First-principles data

amorphous InGaZnO4, Ga atom (bonded to 4 O; 2.75 Å from the defect) at interstitial H (charge -1; as a hydroxyl; nearest metals In at 2.6 Å, Zn at 2.6 Å, Ga at 2.7 Å, Ga at 2.8 Å and In at 3.0 Å)
functional: HSE06 on r2SCAN geometries
remark: such values missed their lab check; a learned potential made the glass; metals trap two of the electrons, and in HSE06 such forms are almost never as stable as charge +1; includes a lasting rearrangement of the glass
⁷¹Ga NMR quadrupolar coupling parameter C_Q: 13.2 MHz